DFT results

RbKTl4Bi2 (R-3m), Sn replacing Bi, 12.5% Sn substitution
functional: DFT-LDA
theoretical E_gap (HOMO-LUMO): 0.000 eV

4H-zinc selenide (10-10) surface (P63mc), 3.4 Å thick film
functional: DFT (r2SCAN)
surface energy σ: 0.3 J m⁻²
experiment: ZnSe (F-43m): surface energy = 0.6 J/m² ((110) face, fracture energy, fracture experiments)

Sc3InAl2N6 (C2), neutral Al vacancy (site 2 of 2), 36-atom cell
functional: PBE0
remark: doubtful: the moment doesn't fit the electron count, so bands are partly filled on this k-mesh
theoretical largest gap near EF: 1.878 eV
theoretical E_gap (HOMO-LUMO): 0.000 eV
net magnetic moment of the simulation cell (spin only): 2 μ_B
largest atomic spin magnetic moment: 0.306 μ_B

CuAl3 (010) surface (C2/m), 7.0 Å thick film
functional: DFT (r2SCAN)
work function: 4.3 eV

α-quartz germanium dioxide (0001) surface (P3221), 5.6 Å thick film
functional: DFT (PBE)
electron affinity χ: 5.7 eV

CoFe, thin (010)-oriented layer, t_film ≈ 12 Å, surface ∥ parent {110}_cubic, outermost Fe → W
functional: DFT (PBEsol)
average distance from each atom to its closest neighbor: 2.406 angstrom
separation of the outermost nuclei along the surface normal: 10.23 angstrom
distance from a substituted site to the nearest host atom in the film: 2.416 angstrom

MgCd2Cl6 (P-31m)
functional: HSE06@PBE
theoretical energy gap: 5.1 eV

In8Ga2PNAs8 (C2)
functional: DFT-LDA
remark: doubtful: it includes the strain energy of another functional's geometry
ΔE_mix vs. Imm2 In4GaPAs4 and Imm2 In4GaNAs4: -9.831 meV atom⁻¹